{"compound": "CoNiGe2", "space_group": "Pmc21, #26", "system": "Fe_Co, ε_biaxial = +2%, strain plane (100) in the ordered-cell basis, Fe doping level 25%", "method": "GGA-PBE", "mean density of states in a window of roughly ±0.4 eV centred on E_F [states/eV per atom]": 0.474, "spin polarization ratio near the Fermi energy [%]": -12.28, "cell spin magnetic moment [Bohr magnetons]": 1.259, "largest local spin magnetic moment μ_spin [Bohr magnetons]": 1.024}
{"compound": "SnGeSi4", "space_group": "Cm, #8", "system": "P_Si (site 3 of 8), 1 of 24 replaced", "method": "GGA-PBEsol", "mean density of states in a window of roughly ±0.4 eV centred on E_F [states/eV per atom]": 0.116}